1. Ag-Cu-Sn compound Ag2CuSn (Pmm2), +3% (010) biaxial strain, out-of-plane dimension fixed: PET-OMAD-S (machine-learned potential) energy relative to the unstrained cell 19.07 meV/atom, mean in-plane stress, positive in tension 5.500 GPa
2. In3 S1 Te2 (P-3m1): DFT-r2SCAN formation energy -0.4 eV/atom
3. Hf3Zr4N7 (C2/m), +2% biaxial strain in the (100) plane: DFT-PBE density of states within about 0.4 eV of the Fermi level 0.334 states/eV per atom, energy relative to the unstrained cell 12.92 meV/atom, mean in-plane stress, positive in tension 8.757 GPa
4. Ga3 Se1 Te2, 2D sheet, both in-plane lattice constants changed by +4.5%: PBE0@PBE (remark: doubtful) ionization energy 6.0 eV